Simulation summary

Compound, Case, Method, Remark, "Reorganisation energy λ for q = +1, starting at the q = 0 equilibrium geometry [eV]"
m-hafnium oxide, "Fe_i center, overall spin moment 3 μB when the defect charge is +1, 2 μB when it is 0", HISS, such values missed their lab check, 1.37